{"formula": "Sr4SiGe3", "sg": "Cm", "xc": "HSE06", "formation energy per atom [eV per atom]": -0.6}
{"formula": "Hg3Pb4S6Se", "sg": "R3m", "xc": "r²SCAN", "average volume per atom [Å³ per atom]": 32}
{"formula": "MgHgSn2P4", "sg": "I-4", "xc": "PBEsol+D3", "bulk modulus B [GPa]": 72}
{"formula": "Ni2PtMn3", "sg": "Pmma", "xc": "rev-vdW-DF2+SOC", "density of electronic states g(E) within roughly 0.4 eV on either side of the Fermi level [states/eV per atom]": 0.797, "max. atomic spin moment m_s [μ_B]": 3.552, "maximum absolute m_orb over all atomic sites [μ_B]": 0.065}
{"formula": "Al2Ga3InN6", "sg": "C222", "xc": "PET-OMAD-S (machine-learned potential)", "lowest zone-center optical phonon frequency (negative if imaginary) [cm⁻¹]": 138.1}
{"formula": "MoV2Se6", "sg": "P-1", "case": "P-1 order", "xc": "r²SCAN+D3(BJ)", "density of electronic states g(E) within roughly 0.4 eV on either side of the Fermi level [states/eV per atom]": 0.462, "energy relative to the C2/m ordering [meV per atom]": 22.47}
{"formula": "PbZnSe2", "sg": "I-42d", "xc": "optPBE-vdW", "formation energy per atom [eV per atom]": -0.5}
{"formula": "AlIn2As2Sb", "sg": "P-3m1", "case": "on the lattice of In2AlP2Sb", "xc": "r²SCAN", "density of electronic states g(E) within roughly 0.2 eV on either side of the Fermi level [states/eV per atom]": 0.373}
{"formula": "AgNi", "sg": "Pmma", "case": "spins ferromagnetic", "xc": "LDA", "net magnetization [μ_B/atom]": 0.1}
{"formula": "Al4NiCo2Ir", "sg": "R-3m", "xc": "PBEsol+SOC", "density of electronic states g(E) within roughly 0.2 eV on either side of the Fermi level [states/eV per atom]": 0.412, "max. atomic spin moment m_s [μ_B]": 0.527, "maximum absolute m_orb over all atomic sites [μ_B]": 0.017}
{"formula": "YSc2In2N5", "sg": "I4/mmm", "xc": "LDA", "remark": "doubtful: it includes the strain energy of another functional's geometry", "formation energy per atom [eV per atom]": -1.5}
{"formula": "B7N3Sb2As2", "sg": "P1", "xc": "HSE06", "absorption edge at α = 10 μm⁻¹ [eV]": 3.253, "power reflection coefficient at 589 nm [%]": 27.76, "refractive index at a wavelength of 589 nm": 3.227, "optical constant k at λ = 589 nm": 0.001, "refractive index at a wavelength of 193 nm": 3.268, "optical constant k at λ = 193 nm": 2.292}